With RPBE//r2SCAN+rVV10, we obtain for the etch step H2O2(g) → H2O (near the surface, with no covalent bond to it) + O (on a further Si and a further Si), with the surface's Si-Si parted (the first reaction of H2O2 near the Si-Ge back bond of (*Ge)2(*GeH)SiH; Ge in place of three of the site's Si neighbours) on silicon (100)-(2×1) with a single hydrogen on each dimer atom (1.18 nm² cell) (remark: not checked against measurements) an adsorption energy before reaction (negative if bound) of 0.15 eV and a reaction energy (from the separated reactants to the product) of -3.95 eV.

With r2SCAN+rVV10, we obtain for the etch step (*O)2SiF2 + HF(g) → (*O)SiF3 + *OH (HF breaking the Si-O back bond, with a neighbouring group of the surface as the proton's relay; once the site has reacted with 1 HF) on amorphous SiO2 (4.1 OH/nm²) (at a site where one Si atom starts bonded to F at 1.57, F at 1.57, O at 1.61, O at 1.61 Å, 1.45 nm² cell) (remark: not checked against measurements; one patch of a glass that a learned potential made; one site of one small amorphous model; the surface is metastable, as it has a lower form) an adsorption energy before reaction (negative if bound) of -0.80 eV and a reaction energy (from the separated reactants to the product) of -0.63 eV.

Calculations on the etch step (*GeH)(*Si)2SiH + H2O(g) → (*Si)2SiH(OH) + *GeH2 (H2O breaking the Si-Ge dimer bond) on H-terminated Si0.5Ge0.5(100)-(2×1) with one H per dimer atom (at the Si that starts bonded to H at 1.49, Si at 2.35, Si at 2.36 and Ge at 2.46 Å, whose 2.46 Å bond breaks, 1.22 nm² cell) with rev-vdW-DF2//r2SCAN+rVV10 (remark: not checked against measurements; one random arrangement of the alloy) yield an adsorption energy before reaction (negative if bound) of -0.17 eV and a reaction energy (from the separated reactants to the product) of -0.65 eV.

Calculations on the ligand transfer O* + COCl2 → O-COCl* + Cl*, which hands Cl to a top Ga atom (originally bonded to 3 O) on bare beta-Ga2O3(010) (1.37 nm² cell) with HSE06-D3(BJ)//r2SCAN+rVV10 (remark: not checked against measurements; the surface is metastable, as it has a lower form) yield an adsorption energy before reaction (negative if bound) of -0.92 eV, a reaction energy (from the separated reactants to the product) of -3.04 eV and a reaction energy (from the separated reactants to the product, at the best site found) of -3.90 eV.

With HSE06-D3(BJ)//r2SCAN+rVV10, we obtain for the reaction O-Hf(C5H5)(NMe2)2* + H2O → O-Hf(C5H5)(NMe2)(OH)* + HNMe2 (co-reactant's ligand exchange; following O-H* + HfCp(NMe2)3 → O-Hf(C5H5)(NMe2)2* + HNMe2; the grafted Hf is bonded to two O of the surface) on hydroxylated monoclinic HfO2(-111), with 2.3 terminal OH and 2.3 bridging OH per nm² (1.31 nm² cell) (remark: not checked against measurements) an adsorption energy before reaction (negative if bound) of -1.25 eV, a reaction energy (from the separated reactants to the separated products) of -1.03 eV and a reaction energy (from the separated reactants to the adsorbed products, before desorption) of 0.02 eV.

Calculations on the reaction Si2H6(g) → Si2H5* + H* (dissociative adsorption) at the two atoms of one dimer (bare Si and bare Si) on clean Si(001)-(2×1) with one As atom in the nearest equivalent top-layer site not bonded to the reaction site (2.36 nm² cell) with RPBE//r2SCAN+rVV10 (remark: not checked against measurements) yield an adsorption energy before reaction (negative if bound) of 0.09 eV and a reaction energy (from the separated reactants to the product) of -1.68 eV.

Calculations on the reaction N-H* + HfCl4 → N-HfCl3* + HCl (first ligand exchange) on AlN(10-10) fully covered by NH2 on the top Al sites and H on the top N sites, one per site (0.93 nm² cell) with rev-vdW-DF2//r2SCAN+rVV10 (remark: not checked against measurements) yield an adsorption energy before reaction (negative if bound) of -1.87 eV and a reaction energy (from the separated reactants to the separated products, at the best site found) of -0.39 eV.

Calculations on the reaction AlMe3 → AlMe2* + Me* (dissociative adsorption) on Mo(110), with half a layer of O in threefold hollows (2×1) (1.12 nm² cell) with r2SCAN+rVV10 (remark: not checked against measurements) yield an adsorption energy before reaction (negative if bound) of -1.52 eV and a reaction energy (from the separated reactants to the product) of -2.71 eV.

Calculations on the etch step *AsH + HCl(g) → Cl (on 2 Ga) + *AsH-H (HCl splitting its H-Cl bond) on GaAs(100)-(2×2), ending in As dimers with one H each (1.28 nm² cell) with rev-vdW-DF2//r2SCAN+rVV10 (remark: not checked against measurements) yield an adsorption energy before reaction (negative if bound) of -0.28 eV and a reaction energy (from the separated reactants to the product) of -0.69 eV.

Calculations on the etch step (*Ge)(*GeH)2GeH + HF(g) → (*GeH)2GeHF + *GeH (HF breaking the Ge-Ge back bond) on Ge(110), with one H on each top Ge atom (1.36 nm² cell) with HSE06-D3(BJ)//r2SCAN+rVV10 (remark: not checked against measurements) yield an adsorption energy before reaction (negative if bound) of -0.13 eV and a reaction energy (from the separated reactants to the product) of 0.39 eV.

With ωB97M-V//r2SCAN+rVV10, we obtain for the reaction N-H* + Si2Cl6 → N-SiCl3* + SiHCl3 (first ligand exchange; SiCl3 = trichlorosilyl) on β-Si3N4(0001) with 6.0 NH2 and 6.0 NH per nm² (1.50 nm² cell) (remark: not checked against measurements; other bonds change too) an adsorption energy before reaction (negative if bound) of -0.96 eV.

With HSE06-D3(BJ)//r2SCAN+rVV10, we obtain for the reaction SiH4(g) → SiH3* + H* (dissociative adsorption; SiH3 goes to the C atom and H to the Si atom) at an atom of a step's edge and a top atom bonded to it (bare C and bare Si) on 4H-SiC(0001) with bilayer-height steps and H termination away from the reaction site (2.62 nm² cell) (remark: not checked against measurements) an adsorption energy before reaction (negative if bound) of -0.57 eV and a reaction energy (from the separated reactants to the product) of -2.89 eV.

With r2SCAN+rVV10, we obtain for the reaction BH3(g) → BH2* + H* (dissociative adsorption; BH2 goes to the Ge atom and H to the Si atom) at the two atoms of one dimer (bare Si and bare Ge) on clean Si0.75Ge0.25(001)-(2×1) strained to Si (−1.0%) (2.36 nm² cell) (remark: not checked against measurements; one random arrangement of the alloy) an adsorption energy before reaction (negative if bound) of -1.84 eV.